Relaxed structures from a DFT study of interstitial H near the interface of Hf0.5Zr0.5O2/SiO2 on Si(001)

They can include metastable forms and reference structures, such as a clean host or a free molecule. Learned potentials proposed many of the starting structures, and made any amorphous part.

A periodic cell (H9Hf34O260Si244Zr32, charge -1), relaxed in HSE06:
579
Lattice="10.8885 10.8885 0 -10.8885 10.8885 0 1.0861 -0.355 38.0228" pbc="T T T"
O -2.561 8.111 0.231
O -8.028 13.611 0.175
O 2.861 13.611 0.173
O -2.561 19 0.229
Si -1.418 9.263 0.271
Si -6.852 14.736 0.297
Si 4.037 14.736 0.293
Si -1.417 20.152 0.267
Si 1.602 1.722 0.426
Si 2.015 7.051 0.379
Si -6.773 9.389 0.44
Si 4.115 9.39 0.441
Si 1.601 12.612 0.426
Si 2.015 17.939 0.374
Si -3.677 6.967 0.506
Si -3.677 17.857 0.506
Si -1.704 3.57 0.628
Si -3.377 12.682 0.587
Si 7.511 12.682 0.584
Si -1.704 14.459 0.629
Si 0.252 19.033 1.55
Si 0.252 8.144 1.553
Si -8.053 10.941 1.634
Si 2.835 10.942 1.633
Si 3.031 5.458 1.726
Si -2.4 10.901 1.723
Si 8.489 10.901 1.72
Si -5.211 13.668 1.671
Si 5.678 13.668 1.669
Si 3.031 16.347 1.722
Si -2.571 5.382 1.813
Si -5.246 8.188 1.757
Si 5.643 8.189 1.758
Si -2.572 16.271 1.813
Si 0.108 2.757 1.863
Si 0.108 13.646 1.864
Si -1.094 6.792 3.004
Si -9.355 9.53 3.005
Si 1.534 9.531 3.006
Si -6.611 12.266 2.989
Si 4.277 12.267 2.988
Si -1.093 17.681 3.002
Si 1.565 4.155 3.075
Si -6.543 6.797 3.132
Si 4.346 6.798 3.134
Si -3.848 9.568 3.055
Si 7.041 9.569 3.054
Si 1.566 15.044 3.073
Si -1.101 1.289 3.199
Si -3.96 4.106 3.167
Si -1.1 12.177 3.2
Si -3.959 14.995 3.168
Si -2.535 2.705 4.442
Si 0.218 5.486 4.447
Si -7.972 8.188 4.391
Si -2.477 8.162 4.377
Si 2.917 8.189 4.392
Si -5.252 10.913 4.391
Si 5.636 10.914 4.39
Si -7.955 13.627 4.386
Si -2.534 13.594 4.443
Si 2.933 13.627 4.384
Si 0.219 16.375 4.445
Si -2.476 19.051 4.376
Si -5.242 5.465 4.542
Si -10.627 10.833 4.5
Si 0.261 10.833 4.502
Si -5.242 16.354 4.544
Si -1.152 4.09 5.777
Si 4.255 4.08 5.81
Si -3.827 6.834 5.808
Si 1.572 6.843 5.785
Si -6.599 9.541 5.765
Si -1.147 9.495 5.801
Si 4.29 9.543 5.765
Si -3.902 12.25 5.786
Si -9.279 12.258 5.792
Si 1.611 12.259 5.791
Si 6.986 12.251 5.785
Si -1.151 14.978 5.777
Si 4.256 14.969 5.809
Si -3.826 17.723 5.808
Si 1.573 17.731 5.784
Si -1.147 20.384 5.801
Si 0.216 2.726 7.135
Si 2.913 5.472 7.142
Si -5.223 8.19 7.141
Si 5.666 8.191 7.141
Si -2.521 10.883 7.119
Si 8.367 10.885 7.117
Si -5.247 13.616 7.144
Si 0.218 13.615 7.136
Si 5.641 13.617 7.145
Si 2.914 16.36 7.141
Si -2.493 5.447 7.168
Si 0.211 8.156 7.171
Si -7.932 10.904 7.163
Si 2.956 10.906 7.164
Si -2.491 16.336 7.167
Si 0.212 19.044 7.169
Si -1.17 1.361 8.479
Si -3.886 4.081 8.502
Si 1.562 4.114 8.494
Si -6.59 6.809 8.494
Si -1.142 6.805 8.541
Si 4.298 6.811 8.494
Si -9.313 9.528 8.501
Si -3.858 9.545 8.506
Si 1.575 9.53 8.502
Si 7.031 9.548 8.505
Si -1.168 12.249 8.478
Si -6.571 12.265 8.527
Si 4.317 12.268 8.529
Si -3.885 14.97 8.5
Si 1.564 15.003 8.494
Si -1.14 17.693 8.54
Si 2.955 2.783 9.839
Si 0.173 10.869 9.832
Si 11.061 10.868 9.83
Si 2.956 13.673 9.843
Si -5.238 5.445 9.866
Si 0.211 5.44 9.891
Si 5.652 5.446 9.862
Si -7.932 8.181 9.862
Si -2.52 8.175 9.883
Si 2.956 8.183 9.862
Si 8.371 8.177 9.879
Si -5.191 10.911 9.874
Si 5.698 10.913 9.875
Si -2.536 13.595 9.857
Si 8.351 13.595 9.859
Si 0.214 16.329 9.891
Si 1.565 1.378 11.074
Si 1.563 12.269 11.078
Si -1.202 4.083 11.202
Si -3.898 6.814 11.225
Si 1.588 6.821 11.219
Si 6.992 6.818 11.218
Si -6.53 9.532 11.203
Si 4.358 9.536 11.203
Si -1.2 14.971 11.2
Si 1.59 17.709 11.221
Si 4.318 4.105 11.27
Si -1.18 9.538 11.267
Si 9.71 9.538 11.265
Si -3.858 12.247 11.29
Si 7.029 12.248 11.294
Si 4.319 14.994 11.277
Si 0.177 2.651 12.435
Si -7.918 10.973 12.405
Si 2.97 10.977 12.408
Si 0.175 13.541 12.44
Si -2.553 5.46 12.581
Si 2.969 5.517 12.605
Si -5.204 8.179 12.639
Si 0.222 8.172 12.579
Si 5.687 8.181 12.634
Si -2.549 16.353 12.572
Si 2.969 16.407 12.612
Si 0.224 19.063 12.579
Si -2.554 10.85 12.701
Si 8.334 10.848 12.699
Si -5.21 13.62 12.657
Si 5.678 13.621 12.668
Si 1.535 4.043 13.704
Si -9.218 9.605 13.747
Si 1.669 9.605 13.743
Si 1.532 14.935 13.71
Si -1.157 6.814 13.929
Si -6.607 12.204 13.928
Si -1.103 12.21 13.936
Si 4.277 12.209 13.939
Si 9.79 12.208 13.928
Si -1.156 17.706 13.926
Si 4.258 6.923 14.046
Si -3.878 15.018 14.021
Si 7.009 15.013 14.04
Si -6.633 6.924 14.058
Si -3.879 9.477 14.154
Si 7.009 9.477 14.153
Si 2.626 2.523 15.068
Si 0.049 5.178 15.063
Si 2.616 13.417 15.08
Si 0.044 16.071 15.069
Si 0.566 0.185 15.167
Si -2.162 2.962 15.19
Si -7.605 8.783 15.223
Si 3.284 8.776 15.212
Si -5.784 10.406 15.23
Si 5.101 10.403 15.229
Si 0.564 11.07 15.168
Si -2.171 13.862 15.186
Si -5.039 5.772 15.337
Si 5.854 5.77 15.321
Si -2.64 7.844 15.47
Si 8.249 7.843 15.469
O 1.565 1.4 15.59
O 1.56 12.286 15.594
O -1.044 4.079 15.654
O -1.054 14.977 15.653
O -3.822 6.768 15.77
O 7.067 6.766 15.763
H 0.838 5.801 16.145
H 0.822 16.691 16.162
O 3.045 3.331 16.409
O 3.013 14.231 16.424
O -2.742 13.111 16.513
O 8.183 13.077 16.52
O 0.339 10.249 16.568
H -5.504 10.835 16.629
H 5.382 10.824 16.631
O 0.334 21.149 16.571
O 5.118 5.414 16.726
O 2.507 8.649 16.678
O 5.113 16.32 16.747
O 2.507 19.56 16.691
O -1.96 8.102 16.946
O -1.959 18.983 16.945
Si 1.311 9.362 17.539
Si 1.305 20.267 17.549
O -4.413 14.474 17.928
O 6.479 14.458 17.859
Si 2.581 3.392 17.96
O -0.837 5.927 17.973
Si -3.036 13.629 18.02
Si 7.858 13.625 18.011
Si 2.57 14.281 17.981
O -0.841 16.825 18.028
O 1.064 3.996 18.077
Si 5.305 4.674 18.145
O 1.063 14.901 18.134
Si 5.313 15.539 18.144
Si -1.082 7.513 18.194
O 0.357 8.249 18.214
Si -1.088 18.415 18.208
O 0.352 19.15 18.218
O -1.67 3.501 18.485
O -1.668 14.384 18.486
O 3.816 4.222 18.629
Si -0.389 4.513 18.646
O -8.237 12.801 18.572
O 2.637 12.794 18.577
O 3.828 15.086 18.639
O -8.902 10.274 18.707
O 2.01 10.255 18.689
Si -0.401 15.404 18.697
O -3.436 12.399 18.953
O 7.441 12.435 18.99
O -4.952 5.544 19.335
O 5.903 5.617 19.314
Si 2.052 11.643 19.534
Si -8.812 11.662 19.549
O -1.851 7.739 19.622
O -1.87 18.686 19.623
O 0.566 1.252 19.922
O 0.528 12.088 19.871
O -4.27 10.113 19.984
O 6.635 10.124 19.982
O -0.182 4.757 20.216
Si -3.393 11.464 20.261
Si 7.514 11.47 20.274
O -0.227 15.622 20.273
O -1.806 11.121 20.434
O 9.108 11.168 20.445
Si -4.532 16.139 20.832
Si -4.53 5.196 20.865
O -7.93 11.518 20.882
O 2.904 11.511 20.889
Si -0.536 11.879 21.046
Si -0.516 1.038 21.077
O -3.079 4.559 21.137
O -3.094 15.471 21.073
Si -1.665 7.99 21.223
Si -1.685 18.912 21.227
Hf -4.88 8.827 21.331
Hf 5.988 8.839 21.316
O -4.551 6.67 21.546
O 6.358 6.723 21.524
O -5.614 15.098 21.47
O 5.261 15.051 21.5
O -0.484 8.939 21.578
O -3.846 12.178 21.622
O -0.492 19.846 21.596
O 3.257 5.799 21.715
O 7.065 12.136 21.663
O 3.276 16.682 21.733
Zr -1.166 4.485 21.85
O -0.865 2.427 21.9
O -6.726 8.277 21.933
O 4.143 8.272 21.932
O -0.883 13.273 21.854
Zr -1.248 15.333 21.886
O -3.014 8.548 22.013
O 7.862 8.629 22.029
O -1.541 6.594 22.092
O -1.592 17.508 22.071
O 2.868 3.187 22.212
Si 3.895 4.412 22.246
O 1.55 7.704 22.22
O 2.813 14.083 22.228
O 1.577 18.608 22.198
O 0.119 11.152 22.342
Si 3.878 15.281 22.273
Si 3.021 7.22 22.429
O 10.995 11.181 22.373
Si 3.044 18.112 22.431
O -5.343 10.252 22.647
O 5.451 10.271 22.619
Hf -7.718 11.981 22.805
Hf 3.051 11.967 22.813
Zr 0.723 20.157 23.14
O 0.396 4.788 23.193
Zr 0.676 9.249 23.166
O 0.333 15.717 23.188
O -8.272 10.011 23.274
O 2.578 9.99 23.296
Zr -3.3 6.661 23.363
Zr 7.583 6.741 23.383
Hf -4.089 11.762 23.557
Hf 6.562 11.785 23.555
O -5.982 12.802 23.626
O 4.839 12.821 23.594
O 1.585 1.847 23.732
H -2.254 10.98 23.674
O 1.467 12.728 23.7
O -4.449 16.001 23.843
O 3.844 4.637 23.899
O -4.428 5.041 23.877
Hf -0.615 12.372 23.924
O -2.514 13.298 23.904
O 3.821 15.497 23.923
Hf -0.452 1.579 23.977
O -2.035 4.893 23.973
O 8.407 12.896 24.04
O -2.069 15.945 23.992
O 3.348 7.236 24.097
O -4.992 7.636 24.113
O 5.867 7.678 24.126
O 3.363 18.124 24.097
Hf 1.865 3.841 24.232
Zr 4.424 9.243 24.168
Zr -6.416 9.254 24.175
Hf 1.765 14.715 24.195
O 0.581 7.839 24.731
O 0.608 18.783 24.711
Zr -0.454 6.034 24.784
O -2.156 7.456 24.83
O -0.098 10.644 24.834
O 10.649 10.677 24.801
Zr -0.457 17.001 24.767
O -2.154 18.456 24.84
O 6.206 10.221 24.949
Hf 5.028 5.973 25.04
O -4.723 10.221 25.007
Hf 5.033 16.842 25.038
O -7.232 11.23 25.123
O 3.655 11.251 25.125
Zr 7.501 14.536 25.076
Zr -3.387 14.664 25.084
O 0.128 3.081 25.314
O 0.06 13.937 25.285
O 1.395 5.493 25.506
O 6.55 12.627 25.543
O 1.366 16.4 25.485
O -4.211 12.617 25.551
Zr -6.291 13.082 25.693
Zr 4.509 13.126 25.74
O 2.74 3.001 25.932
O 2.664 13.91 25.91
O -5.325 14.949 25.983
O 5.573 14.942 25.997
Hf 2.143 7.344 26.077
O -7.18 8.792 26.086
O 3.694 8.803 26.078
Hf 2.159 18.237 26.065
O -4.184 6.295 26.383
O 6.732 6.278 26.36
O 3.761 6.086 26.582
O -2.236 9.766 26.568
O 8.618 9.809 26.594
O -1.116 16.93 26.643
O 3.755 16.954 26.57
O -1.095 6.013 26.661
Hf -2.576 7.606 26.834
Hf 8.304 7.631 26.838
Hf -0.337 10.463 26.836
Hf 10.544 10.466 26.841
Zr -4.025 10.677 26.81
Zr 6.819 10.676 26.81
O 1.28 20.035 26.939
O 1.469 0.797 26.957
O -2.904 3.771 26.974
O 1.281 9.138 26.958
Zr -7.839 10.505 26.961
Zr 3.023 10.502 26.978
O 1.471 11.7 26.998
O -2.915 14.679 27.022
O -0.939 1.493 27.13
O -0.966 12.372 27.125
Hf 0.948 2.733 27.205
Hf 0.897 13.633 27.164
O -6.138 11.805 27.372
O 4.706 11.824 27.383
O -4.322 8.829 27.638
O 6.523 8.834 27.619
Zr -4.392 4.957 27.953
Zr -4.381 15.844 27.97
O 1.879 6.879 28.116
O -0.92 7.931 28.107
O 1.88 17.773 28.103
O -0.92 18.846 28.088
O 7.265 12.07 28.225
O -0.489 3.941 28.268
O -3.611 12.059 28.262
O -0.498 14.84 28.257
O 2.258 3.777 28.389
O 2.239 14.657 28.37
Hf -2.017 13.426 28.462
Hf 8.882 13.424 28.452
O 4.904 14.589 28.532
Zr 3.345 16.37 28.549
Zr 3.36 5.492 28.56
O -2.858 6.186 28.61
O -5.973 14.601 28.55
O -2.861 17.104 28.616
Hf -0.923 5.885 28.811
Hf -0.929 16.785 28.795
O -5.692 6.43 28.911
O 5.2 6.447 28.919
O -0.271 10.341 28.948
O 10.621 10.352 28.939
O -8.112 9.708 28.957
O 2.78 9.708 28.964
Zr 0.831 19.427 29.047
Zr 0.822 8.532 29.06
Zr -5.283 12.804 29.254
Zr 5.598 12.805 29.255
O 0.913 1.89 29.457
Hf -5.102 8.354 29.453
Hf 5.777 8.366 29.458
O 0.881 12.784 29.478
O -3.596 14.378 29.5
O 7.294 14.372 29.483
O -5.485 10.472 29.697
O 5.4 10.491 29.692
O -7.15 12.401 29.954
O 3.729 12.408 29.957
O 0.172 6.953 30.207
O 0.167 17.851 30.189
Hf 2.365 2.976 30.278
O 9.245 12.77 30.341
Hf 2.343 13.865 30.265
O 2.893 5.113 30.45
O -1.656 12.771 30.358
O 2.875 16 30.437
O -3.508 8.223 30.47
O 7.38 8.245 30.462
Hf -7.272 10.371 30.587
Hf 3.611 10.383 30.594
Zr -0.016 11.388 30.662
Zr 10.886 11.392 30.657
O -1.335 4.658 30.84
O -1.337 15.549 30.835
O -6.452 8.493 30.984
O 4.439 8.508 30.991
O 0.902 9.37 30.98
O 0.904 20.264 30.97
O -5.037 13.393 31.336
O 5.849 13.399 31.33
Zr -2.966 14.141 31.488
Zr 7.921 14.146 31.477
O 1.978 0.864 31.686
O 1.07 3.696 31.742
O 1.974 11.745 31.687
O 1.067 14.586 31.748
Si -3.169 8.433 32.029
Si 7.72 8.439 32.023
Si -0.301 15.396 32.048
O 3.518 3.393 32.143
Si -0.296 4.504 32.053
O 3.514 14.286 32.132
O -3.798 4.954 32.181
Hf 0.278 7.872 32.22
O -3.798 15.844 32.183
Hf 0.278 18.763 32.211
O 2.412 7.226 32.343
O -1.709 7.88 32.295
O 2.409 18.114 32.337
O -1.708 18.772 32.283
O -3.417 9.979 32.407
O 7.475 9.984 32.406
O -1.005 11.018 32.388
O 9.889 11.023 32.378
Zr 2.524 5.196 32.547
Zr 2.518 16.084 32.54
Si -6.051 13.498 32.604
Si 4.831 13.503 32.596
O 0.353 5.823 32.705
O -3.075 12.62 32.746
O 7.819 12.625 32.73
O 0.348 16.718 32.697
O -7.655 9.855 32.781
O 3.233 9.856 32.79
O -4.363 7.619 32.865
O 6.528 7.621 32.856
Hf -6.813 7.97 33.026
Hf 4.074 7.973 33.034
Si -2.476 11.157 33.025
Si 8.418 11.163 33.018
O -6.62 12.026 33.001
O 4.263 12.03 32.992
O 4.757 16.864 33.048
O 4.757 5.98 33.051
Si -8.125 11.375 33.075
Si 2.759 11.376 33.078
O -1.083 3.602 33.183
Si -4.488 5.969 33.194
Si 6.402 5.973 33.192
O -1.09 14.495 33.181
O -5.457 14.217 33.945
O 5.427 14.217 33.939
O 0.313 8.717 34.024
O 0.31 19.606 34.017
O 1.939 0.791 34.398
O 1.936 11.683 34.4
O 2.452 5.241 34.508
O 2.448 16.129 34.502
O -3.68 5.857 34.608
O -2.628 10.967 34.649
O 8.267 10.977 34.641
O -3.683 16.752 34.609
Si -0.879 3.448 34.833
Si -0.883 14.336 34.83
O 3.434 7.654 34.906
O 3.434 18.541 34.899
O 0.64 2.888 35.195
O 0.638 13.78 35.193
O 3.496 2.54 35.442
O -1.24 4.914 35.398
O -1.608 7.467 35.355
O -2.069 13.399 35.362
O 3.495 13.43 35.44
O 8.819 13.405 35.364
O -1.245 15.802 35.398
O -1.608 18.356 35.351
Si -0.117 19.037 35.449
Si 1.971 1.949 35.538
Si 2.468 6.494 35.527
Si -0.116 8.147 35.455
Si 1.969 12.842 35.538
Si -5.769 13.693 35.468
Si 5.118 13.694 35.462
Si 2.467 17.382 35.521
Si -2.385 6.066 35.574
O -4.673 12.481 35.619
O 6.216 12.483 35.611
Si -2.388 16.957 35.573
Si -3.064 12.148 35.656
Si 7.825 12.151 35.653
O 0.962 7.008 35.839
O 0.962 17.898 35.832
O -0.076 9.228 36.703
O -5.448 14.692 36.721
O 5.44 14.691 36.717
O -0.077 20.116 36.698
O 1.889 1.251 37.001
O 2.897 5.92 36.991
O 1.886 12.144 37.001
O 2.896 16.81 36.985
O -3.01 6.006 37.074
O -3.011 16.897 37.073
O -2.733 11.694 37.163
O 8.154 11.695 37.16
H -0.137 3.644 37.324
H -5.04 9.609 37.255
H 5.848 9.608 37.255
H -0.137 14.532 37.325
O -6.774 7.907 37.993
O 4.115 7.907 37.996
